DFT results

## AgMg2(PO4)2 (space group I4cm)
HSE06 results
calculated band gap: 2.33 eV

## Cu5ScO4 (space group P2/c)
r2SCAN results
calculated band gap: 0.69 eV

## Mg2BeO3 (space group Cmc21)
r2SCAN results
calculated band gap: 5.55 eV

## ScZrN (space group Imma)
r2SCAN results
calculated band gap: 0.00 eV

## Ca2SnS4 (space group Pbam)
DD-r2SCANH with spin-orbit coupling results
calculated band gap: 2.03 eV
expt.: Ca2SnS4 (orthorhombic): band gap 2.32 eV

## ZrV2O5 (space group Cmcm)
r2SCAN results
calculated band gap: 0.94 eV

## Nb6BiSb (space group Pm-3)
r2SCAN results
calculated band gap: 0.00 eV

## LaYNi2Te5 (space group P1)
r2SCAN+rVV10 results
calculated band gap: 0.00 eV

## Fr3KPt2BiSb3 (space group P21/m)
G0W0 with spin-orbit coupling results
calculated band gap: 1.06 eV

## Tb2Tc2O7 (space group Fd-3m)
HSE06 results
remark: 4f levels left out
calculated band gap: 2.86 eV

## Ni16OS15 (space group P-6m2)
r2SCAN results
calculated band gap: 0.68 eV

## GaSiSb (space group Pmn21)
r2SCAN+rVV10 results
calculated band gap: 0.17 eV

## Cu5C2S (space group P-1)
r2SCAN results
calculated band gap: 0.00 eV

## In2MoO5 (space group C2/c)
r2SCAN+U results
calculated band gap: 0.39 eV

## Sr2Mg3O5 (space group Cmcm)
r2SCAN results
calculated band gap: 4.18 eV

## Ti4NiSi (space group P4/mcc)
r2SCAN results
calculated band gap: 0.00 eV

## Ta2Ni7Se (space group P4/nmm), spin-unpolarized
r2SCAN+rVV10 results
calculated band gap: 0.00 eV

## RuNF2 (space group C2/c)
r2SCAN+rVV10 results
calculated band gap: 0.00 eV

## BaYAuTe2Se (space group Cmcm)
r2SCAN+rVV10 results
calculated band gap: 0.97 eV

## B2 CoGa
r2SCAN results
calculated band gap: 0.00 eV

## Li3YMn2Zr2N6 (space group Cm)
HSE06 results
calculated band gap: 2.25 eV

## Ga2MoO6 (space group Cmc21)
r2SCAN results
calculated band gap: 2.62 eV

## Cr4Sb2P3 (space group P21)
r2SCAN+rVV10 results
calculated band gap: 0.00 eV

## Zn2Ga3MoO8 (space group P4322)
HSE06 results
calculated band gap: 2.13 eV